Compound; Space group; Method; Result
MgPd2ZnGa; P21/m; r2SCAN; "distance between the nearest zinc and gallium atoms 2.54 Å; distance between the nearest palladium and gallium atoms 2.58 Å; distance between the nearest magnesium and palladium atoms 2.62 Å"
tetragonal CuFe3Cr8S16; No. 115; HSE06; calculated Eg (one spin channel) 1.91 eV
DyPt8P2; C2/m; r2SCAN; bulk elastic modulus 197 GPa
hexagonal La3CrAl3Ge2; No. 189; r2SCAN; "elastic shear modulus 50.3 GPa; modulus of elasticity in tension 122 GPa; Poisson ratio (ν) 0.21; ρ 5.60 g/cm^3; bulk modulus −V(∂P/∂V) 69.3 GPa; Ranganathan–Ostoja-Starzewski anisotropy index 0.65"